According to MACE-MPA-0 (machine-learned potential), InB6P2Sb5 in R3m has a lowest optical phonon at the zone centre (negative if imaginary) of 22.12 cm⁻¹.
At the rVV10 level, Ge2Au2Te5 in P-3m1 shows a lowest optical phonon at the zone centre (negative if imaginary) of -43.56 cm⁻¹.
According to DFT (PBE), Ga2PN in P-4m2 (at 2 GPa) has a lowest optical phonon at the zone centre (negative if imaginary) of 126.3 cm⁻¹.
According to PET-OMAD-S (machine-learned potential), Hf6CN5 in C2/m has a lowest optical phonon at the zone centre (negative if imaginary) of 117.5 cm⁻¹.
According to GFN1-xTB (tight binding), AgCuCl2 in P3m1 ((0001)-plane biaxial strain: +3.6%) has a lowest optical phonon at the zone centre (negative if imaginary) of 39.55 cm⁻¹.
At the DFT (PBE) level, antiperovskite Cr3GaN in Pm-3m ((001)-plane biaxial strain: -3.6%) shows a lowest optical phonon at the zone centre (negative if imaginary) of 69.84 cm⁻¹.
At the DFT (PBEsol) level, NiZnGa2 in P-3m1 shows a lowest optical phonon at the zone centre (negative if imaginary) of 116.2 cm⁻¹.
At the DFT (PBE) level, In3PAs2 in P3m1 (uniaxial strain ∥ [0001]: +2%) shows a lowest optical phonon at the zone centre (negative if imaginary) of 38.34 cm⁻¹.
According to SevenNet-0 (machine-learned potential), ordered Cs0.5Li0.5NbO3 in R32 has a lowest optical phonon at the zone centre (negative if imaginary) of -263.9 cm⁻¹.
At the PET-MAD-S 1.6 (machine-learned potential) level, SnSi2O6 in C2 (uniaxial strain ∥ [100]: +3%) shows a lowest optical phonon at the zone centre (negative if imaginary) of 109.3 cm⁻¹.
According to DFT (PBE), Cd2SSe in P3m1 (+2% uniaxial strain along [0001]) has a lowest optical phonon at the zone centre (negative if imaginary) of 37.95 cm⁻¹.
At the DFT (PBEsol) level, CoSe in P63/mmc (uniaxial strain ∥ [0001]: -1.2%) shows a lowest optical phonon at the zone centre (negative if imaginary) of 84.82 cm⁻¹.